We ran harmonic phonons in HSE06 (as a correction to r2SCAN's) on Al4SiO8 (space group #12) and found that its ⟨ωph⟩ (HSE06) is 517 cm-1, its ZPE (HSE06) is 96.1 meV/atom, its lowest phonon frequency at cell-doubling wavevectors (HSE06, negative if imaginary) is 109 cm-1, its highest phonon wavenumber from the HSE06 hybrid functional is 1000 cm-1, its one-dimensional root-mean-square displacement of oxygen at 0 K (HSE06) is 0.0491 Å and its ⟨F⟩_O (HSE06) is 329 N/m.

When Ba3Ti2O7 (space group #42) is calculated with harmonic phonons in HSE06 (as a correction to r2SCAN's), the ⟨ωph⟩ (HSE06) is 299 cm-1, the ZPE (HSE06) is 55.6 meV/atom, the lowest phonon frequency at cell-doubling wavevectors (HSE06, negative if imaginary) is 37 cm-1, the highest phonon wavenumber from the HSE06 hybrid functional is 778 cm-1, the one-dimensional root-mean-square displacement of titanium at 0 K (HSE06) is 0.0388 Å and the ⟨F⟩_Ti (HSE06) is 333 N/m.

We ran harmonic phonons in HSE06 (as a correction to r2SCAN's) on Gd2S3-type Sc2O3 and found that its ⟨ωph⟩ (HSE06) is 369 cm-1, its ZPE (HSE06) is 68.6 meV/atom, its lowest phonon frequency at cell-doubling wavevectors (HSE06, negative if imaginary) is 51 cm-1, its highest phonon wavenumber from the HSE06 hybrid functional is 730 cm-1, its one-dimensional root-mean-square displacement of oxygen at 0 K (HSE06) is 0.0547 Å and its ⟨F⟩_O (HSE06) is 194 N/m.

When Sr4MnTiO8 (space group #65) is calculated with harmonic phonons in HSE06 (as a correction to r2SCAN's, with PBEsol+U's Born charges), the ⟨ωph⟩ (HSE06) is 314.4 cm-1, the ZPE (HSE06) is 58.5 meV/atom, the lowest phonon frequency at cell-doubling wavevectors (HSE06, negative if imaginary) is 75 cm-1 and the highest phonon wavenumber from the HSE06 hybrid functional is 818 cm-1.

When Ba6ThO8 (space group Fm-3m) is calculated with harmonic phonons in HSE06 (as a correction to r2SCAN's), the ⟨ωph⟩ (HSE06) is 189 cm-1, the ZPE (HSE06) is 35.2 meV/atom, the ω_min of primitive-cell-doubling phonons (HSE06, negative if imaginary) is 30.5 cm-1 and the highest phonon wavenumber from the HSE06 hybrid functional is 540 cm-1.

When Cu2ZnGeSe2S2 (space group #31) is calculated with harmonic phonons in HSE06 (as a correction to r2SCAN's), the ⟨ωph⟩ (HSE06) is 181 cm-1, the ZPE (HSE06) is 33.7 meV/atom, the lowest phonon frequency at cell-doubling wavevectors (HSE06, negative if imaginary) is 41 cm-1, the highest phonon wavenumber from the HSE06 hybrid functional is 395 cm-1, the one-dimensional root-mean-square displacement of germanium at 0 K (HSE06) is 0.0401 Å and the ⟨F⟩_Ge (HSE06) is 237 N/m.

We ran harmonic phonons in HSE06 (as a correction to r2SCAN's) on Ruddlesden–Popper Ba3Zr2O7 and found that its ⟨ωph⟩ (HSE06) is 265.3 cm-1, its ZPE (HSE06) is 49.3 meV/atom, its lowest phonon frequency at cell-doubling wavevectors (HSE06, negative if imaginary) is 30 cm-1 and its highest phonon wavenumber from the HSE06 hybrid functional is 792 cm-1.

We ran harmonic phonons in HSE06 (as a correction to r2SCAN's) on SrY2O4 (space group #62) and found that its ⟨ωph⟩ (HSE06) is 287 cm-1, its ZPE (HSE06) is 53.4 meV/atom, its lowest phonon frequency at cell-doubling wavevectors (HSE06, negative if imaginary) is 46 cm-1, its highest phonon wavenumber from the HSE06 hybrid functional is 632 cm-1, its one-dimensional root-mean-square displacement of oxygen at 0 K (HSE06) is 0.0577 Å and its ⟨F⟩_O (HSE06) is 143 N/m.

When MgTeO4 (space group #13) is calculated with harmonic phonons in HSE06 (as a correction to r2SCAN's), the ⟨ωph⟩ (HSE06) is 425 cm-1, the ZPE (HSE06) is 79.1 meV/atom, the lowest phonon frequency at cell-doubling wavevectors (HSE06, negative if imaginary) is 92 cm-1, the highest phonon wavenumber from the HSE06 hybrid functional is 868 cm-1, the one-dimensional root-mean-square displacement of oxygen at 0 K (HSE06) is 0.052 Å and the ⟨F⟩_O (HSE06) is 270 N/m.

When FeAl2O4 (space group I41/amd) is calculated with harmonic phonons in HSE06 (with PBEsol+U's Born charges), the ⟨ωph⟩ (HSE06) is 441 cm-1, the ZPE (HSE06) is 81.9 meV/atom, the lowest phonon frequency at cell-doubling wavevectors (HSE06, negative if imaginary) is 90 cm-1, the highest phonon wavenumber from the HSE06 hybrid functional is 809 cm-1 and the ⟨F⟩_Fe (HSE06) is 188.6 N/m.

We ran harmonic phonons in HSE06 (as a correction to r2SCAN's) on antifluorite Li2Se (space group Fm-3m) and found that its ⟨ωph⟩ (HSE06) is 251 cm-1, its ZPE (HSE06) is 46.6 meV/atom, its ω_min of primitive-cell-doubling phonons (HSE06, negative if imaginary) is 86.1 cm-1 and its highest phonon wavenumber from the HSE06 hybrid functional is 465 cm-1.

When CaAg2S2 (space group #164) is calculated with harmonic phonons in HSE06 (as a correction to r2SCAN's), the ⟨ωph⟩ (HSE06) is 145 cm-1, the ZPE (HSE06) is 27.0 meV/atom, the lowest phonon frequency at cell-doubling wavevectors (HSE06, negative if imaginary) is 43 cm-1, the highest phonon wavenumber from the HSE06 hybrid functional is 299 cm-1 and the ⟨F⟩_Ag (HSE06) is 39.6 N/m.

We ran harmonic phonons in HSE06 (as a correction to r2SCAN's) on Mg2Ge3O8 (space group #12) and found that its ⟨ωph⟩ (HSE06) is 431 cm-1, its ZPE (HSE06) is 80.1 meV/atom, its lowest phonon frequency at cell-doubling wavevectors (HSE06, negative if imaginary) is 42 cm-1, its highest phonon wavenumber from the HSE06 hybrid functional is 800 cm-1, its one-dimensional root-mean-square displacement of oxygen at 0 K (HSE06) is 0.0498 Å and its ⟨F⟩_O (HSE06) is 273 N/m.

When wurtzite-derived orthorhombic ZnSnN2 (space group #33) is calculated with harmonic phonons in HSE06 (as a correction to r2SCAN's), the ⟨ωph⟩ (HSE06) is 365.6 cm-1, the ZPE (HSE06) is 68.0 meV/atom, the lowest phonon frequency at cell-doubling wavevectors (HSE06, negative if imaginary) is 75 cm-1 and the highest phonon wavenumber from the HSE06 hybrid functional is 715 cm-1.